Calculated properties

According to LAK on r2SCAN geometries, an O atom (bonded to 3 Ga; 2.49 Å from the defect) at interstitial H (charge -1; as a hydroxyl; nearest metals Ga at 2.5 Å, Ga at 2.6 Å, Ga at 2.9 Å, Ga at 3.0 Å and Zn at 3.2 Å) in a-InGaZnO (In:Ga:Zn = 1:2:1) (remark: such values missed their lab check; a learned potential made the glass; metals trap two of the electrons, and in HSE06 such forms are almost never as stable as charge +1) has a C_Q(¹⁷O) of 4.80 MHz.

At the r2SCAN level, Ir substituting for Si in 4H-SiC (in its lowest form at each charge) (remark: not checked against measurements) shows a lowest principal elastic dipole moment at charge -1 and EF = Ev (positive sign: defect expands the lattice) of 4.5 eV, a P2 (principal elastic dipole components ordered P1 ≤ P2 ≤ P3, positive = expansive), q = -1, EF = E_VBM of 9.7 eV and an elastic dipole tensor, max. principal value (q = -1, EF at VBM, > 0 for expansion) of 15.2 eV.

According to r2SCAN + Boltzmann transport, Al-terminated R-3c Al5Mo(0001) with a flat, clean surface (primitive surface cell) (remark: this method missed its lab check on pure metals) has a surface diffuseness 1 − p (0 = fully specular) of 0.430, a resistivity increase due to surface scattering times film thickness, per surface, for thick films of 20.40 μΩ cm nm, a diffuse scattering fraction 1 - p before relaxation (0 for specular scattering) of 0.443 and a surface-scattering contribution to the resistivity–thickness product per surface, thick-film limit, for fully diffuse scattering (p = 0) of 47.50 μΩ cm nm.

According to HSE06 + one-dimensional multiphonon theory, interstitial W in diamond cubic Si (space group Fd-3m) (net spin 1 μB at charge +1 and 0 μB at charge 0) (remark: from an extrapolated curve; other routes probably dominate; such values missed their lab check badly, and real capture can be far faster) has a σp (direct multiphonon, 300 K, q = 0) of 2.1e-17 cm², a σp (direct multiphonon, 150 K, q = 0) of 5.1e-18 cm², a σp (direct multiphonon, 450 K, q = 0) of 5.9e-17 cm², a nonradiative hole capture coefficient at 300 K, direct multiphonon emission, for a centre initially in charge state 0 of 3.3e-10 cm³/s and a thermal activation energy of σp near 300 K, hole capture by the defect in charge state 0 of 0.06 eV.

At the CCSD(T)//ωB97X-D3(BJ) level, the gas-phase dissociative ionization e⁻ + MnCl3 → MnCl2⁺ + Cl + 2 e⁻ (remark: not checked against measurements; spin-contaminated) shows a thermodynamic threshold (T = 0 K) of 12.37 eV.

At the r2SCAN ΔSCF on r2SCAN+rVV10 geometries level, a Mo atom (in ClMoO2; bonded to 2 O and Cl, and to O and F of the surface) of reacted MoO2Cl2 (split into ClMoO2 (on F, O and Zn) and Cl (on Zn)) on fluorinated wurtzite ZnO(10-10), with 11.9 F per nm² (coverage 0.75 per nm²) (remark: not checked against measurements; the surface is metastable, as it has a lower form; other products may be lower; functionals disagree widely; less sure for a transition metal in a compound) shows a ΔEB(Mo 3d5/2), initial-state part (vs. Mo bound to 2 O and 2 Cl in gas-phase MoO₂Cl₂) of 1.27 eV.

According to ωB97M-V//ωB97X-D3(BJ), the gas-phase ion-pair formation e⁻ + Ge(O)Me → GeMe⁺ + O⁻ + e⁻ (remark: not checked against measurements) has a thermodynamic threshold (T = 0 K) of 9.96 eV.

At the ωB97X-D3(BJ) level, the pre-reaction adduct of MoOCl₄ with SiF(OH)(OSiH₃)₂ on the gas-phase route to MoO(OSiF(OSiH₃)₂)Cl₃ + HCl (singlet; second reactant: a molecular model of a silanol beside a fluoride; surface modeled: silica) shows a relative entropy at 298 K and 1 bar (vs. separated reactants) of -199.6 J/(mol K) and a sum of Hirshfeld charges on the atoms of the first reactant of 0.01 e.